Task: estimate the HSE result for a single silicon vacancy near the boundary between SiO₂ and (110) Si₀.₇₅Ge₀.₂₅ epitaxially strained to Si (2.9 Å from interface 1 on the Si₀.₇₅Ge₀.₂₅ side, at a site with 2 Ge and 2 Si nearest neighbours) (remark: one site in one model; a metastable level; includes a wider rearrangement of the stack; the carrier is trapped on other atoms nearby; its rebonding leaves an atom further out short of a bond; not converged with the cell's size; this method missed its lab check).
Answer: thermodynamic charge-state transition energy (0/-1) from the valence band top of Si₀.₇₅Ge₀.₂₅ 0.78 eV, energy from the 0/-1 defect transition level up to the Si₀.₇₅Ge₀.₂₅ CBM 0.11 eV, defect level (0/-1) above EV of a-SiO₂ 4.60 eV and trap depth below the conduction band of amorphous SiO₂, 0/-1 transition 2.87 eV